Calculated properties

With HISS, we obtain for an O vacancy–F complex in the interface region of Al$_{2}$O$_{3}$ on the As-terminated (001) surface of GaAs (1.8 Å inside the amorphous Al$_{2}$O$_{3}$ layer from interface 1, the top As-terminated (001) GaAs face) (remark: one site in one model; not checked against measurements) an energy cost of removing the bound F as a free atom with the Fermi energy at the valence band edge E$_{v}$ of GaAs of 6.15 eV. With HISS, we obtain for a •N≡Ga3 dangling bond with an added F, near the interface of Al$_{2}$O$_{3}$ on GaN(0001) (Al$_{2}$O$_{3}$/GaN interface 2, nitrogen-polar (000-1) orientation of the GaN, 1.3 Å into the GaN) (remark: one site in one model; the site was built around H, so may be tight; a lower structure may be missing; the passivant doesn't stay bonded at the defect; the defect moves or rebonds away from this site; not checked against measurements) an E$_{bind}$ of F (isolated-atom reference, positive = stable against loss of the atom), same charge -1 with and without the atom of 2.67 eV and an E$_{b}$ vs. free F atom (E$_{F}$ = E$_{v}$ + E$_{g}$/2 in GaN, > 0 if bound) of 2.67 eV.